DFT (r2SCAN) predicts that the (100) face of Sc₂Ni₂Sn in #127 (7.1 Å thick film) has a work function of 3.4 eV.
DFT (LDA) gives the (010) face of PtNiGeSi in #26 (5.9 Å thick film) a work function of 4.8 eV.
AM05 gives the (110) surface of In2TeSe in P4/mmm (6.1 Å film) a work function of 4.5 eV.
r2SCAN+D4 gives the (001) surface of In in Im-3m (11.2 Å film) a work function of 3.9 eV. As measured, In (tetragonal, I4/mmm) has a work function of 4.12 eV.
DFT-PBEsol predicts that the (100) surface of W3GeSi5 in Fmm2 (6.8 Å film) has a work function of 4.4 eV.
DFT-PBE predicts that the (110) face of potassium metal in #229 (11.1 Å thick film) (remark: doubtful: the k-mesh, or the interpolation on it, may be too coarse) has a work function of 2.4 eV. In the lab, it shows a work function of 2.39 eV (single crystal, (110) face).
PBE+D4 predicts that the (010) surface of InGaSb2 in Cm (5.7 Å film) has a work function of 4.4 eV.
RPBE+D3 gives a Cl-for-Se substitution (next to 1 Bi and 2 Sb) in a sheet of BiSbSe₂Te (1/8 substitution) (remark: doubtful) a work function of 4.4 eV.